r2SCAN+rVV10 gives RuSF2 (space group P21) (remark: the magnetic order is undecided) a magnetic moment per atom of 0.00 Bohr magnetons per atom.
r2SCAN+rVV10 gives Bi2WTe5 (space group #2) a volume per atom of 31.8 Å³ per atom.
r²SCAN gives LaCuS2 (space group #156) a G of 26 GPa and a Young's modulus (Y) of 70 GPa.
r²SCAN gives SrZnO (space group #63) a mass per unit volume of 5.41 g/cm^3, a decomposition energy (negative if stable) of 341 meV per atom, an E_coh of 3.69 eV per atom and a DOS at E_F of 0.04 per eV per atom.
r²SCAN predicts that CuSc3O6 (space group #73) has a mass per unit volume of 4.23 g/cm^3, a decomposition energy (negative if stable) of 72 meV per atom and an E_coh of 6.28 eV per atom.
r²SCAN predicts that Fe6CN3 (space group P1) has a volume per atom of 10.0 Å³ per atom.
HSE06 with spin-orbit coupling predicts that LiBiS2 (space group #164) has a minimum direct gap minus fundamental gap from HSE06 with spin-orbit coupling of 0.07 eV and a HSE06 energy gap without minus with spin-orbit interaction of 0.88 eV.
HSE gives ZnV3O4 (space group #221) a calculated smallest direct band-gap energy E_g,dir of 1.26 eV, a mass per unit volume of 5.90 g/cm^3 and a decomposition energy (negative if stable) of 157 meV per atom.
r²SCAN gives the (110) surface of Ti3W5Ru2 (space group #123) a γ_surf of 3.15 J m-2.
r2SCAN+U predicts that CrVO3 (space group #1) has a K_0 of 228 GPa.
r²SCAN gives MnBe4Al (space group #216) a volume per atom of 9.6 Å³ per atom.
r2SCAN+rVV10 predicts that α-GeTe (space group R3m) has a mass per unit volume of 6.12 g/cm^3 and an E_coh of 3.33 eV per atom. When it is measured, the density is 6.2 g/cm³ and the cohesive energy is 589 kJ/mol, or 3.05 eV per atom (heats of formation).
GGA-PBEsol predicts that NaSc3Ti5V6N15 (space group #5) has a mass per unit volume of 5.40 g/cm^3, a decomposition energy (negative if stable) of 113 meV per atom and a DOS at E_F of 0.38 per eV per atom.
r²SCAN gives Sc2SnB2 (space group #65) (spin-restricted) a mass per unit volume of 4.91 g/cm^3, an E_coh of 5.38 eV per atom and a DOS at E_F of 0.452 per eV per atom.
r²SCAN predicts that the (101) surface of Ba2AgScO4 (space group #123) has a γ_surf of 0.85 J m-2.
r²SCAN gives LiMgCo3Sn3 (space group C2/m) a heat of formation of -0.01 eV per atom.